Calculated properties

formula, symmetry, case, method, remark, result
ferroelectric orthorhombic (Pca2_1) Hf0.5Zr0.5O2(111) sandwiched between short-circuited Pt(111) electrodes, -, "6 cation planes thick, ordered alloy, fcc Pt strained to fit the film, abrupt single-domain model, polarization counted from cubic fluorite, with 1 O added for each outermost cation at its top interface, polarized toward the top interface", PBEsol on r2SCAN+rVV10 geometries, the same calculation in HSE06 missed its lab check; an electrode reconstructed, electron Schottky barrier height with polarization pointing away from the interface 2.29 eV; Φn (P pointing toward the interface) 2.94 eV; hole barrier height for polarization directed away from the interface 1.76 eV; hole SBH at the interface on the head side of the polarization vector 1.11 eV
Mg3CdTe4, "P-43m, cubic", "Mo_Cd defect, an ordered alloy, with the pure elements as reservoirs", r2SCAN+rVV10 with HSE06 band edges, not checked against measurements, defect formation energy at mid-gap 3.37 eV; q minimizing the formation energy E_f(q) at EF = Eg/2 above the VBM 1 e
"FE KNbO3 (tetragonal, P4mm, (001) orientation) between the Rh-terminated faces of two RhAl(001) electrodes shorted together", -, "16 cation planes thick, ending in NbO2 below and KO above, CsCl-type RhAl strained to fit the film, abrupt single-domain model, polarized toward the top interface", PBEsol on r2SCAN+rVV10 geometries, "not checked against measurements; the electrode is strained by up to 5.6%; sensitive to the k-mesh; carriers spilled into the film in r2SCAN+rVV10, so barriers and fields reflect a pinned band edge, not the interface", out-of-plane internal field E_int in the film (positive if parallel to the polarization) -0.5 MV/cm
non-crystalline In–Ga–Zn oxide with [In]:[Ga]:[Zn] = 4:1:1, -, "O atom (neighbours In at 2.15 Å (which has 6 O), In at 2.18 Å (6 O), Zn at 2.20 Å (5 O), In at 2.24 Å (6 O)), defect-free, quenched sample 6, 1 eV broadening, energy scale calibrated to ZnO's measured peak", r2SCAN with a full core hole, such values missed their lab check; a learned potential made the glass, "O K-edge XANES onset energy at σ = 0.25 Mb 531.95 eV; O K-edge XAS intensity-weighted average energy (IWAE, 528–548 eV) 537.85 eV; energy of the 1st of 2 peaks in the oxygen K-edge X-ray absorption spectrum 533.9 eV; photon energy of O K-edge absorption peak 2 of 2 538.0 eV"